Simulation summary

[DD-r²SCANH with spin-orbit coupling] cubic spinel Al2S4Zn: computed E_gap = 3.91 eV; vs measured: band gap 3.42 eV (spinel)
[HSE06+D3] GeS7Sb4 [#164]: computed E_gap = 0.61 eV
[r2SCAN meta-GGA] GeO2 [#72]: formation enthalpy = -1.73 eV atom⁻¹; vs measured: GeO2 (hexagonal, P3121): formation enthalpy -537.6 kJ/mol
[r2SCAN meta-GGA] MgZn3O4 [Pmn21]: ρ = 4.99 g/cm3, energy above the convex hull of competing phases = 25 meV per atom, cohesive energy per atom = 4.11 eV atom⁻¹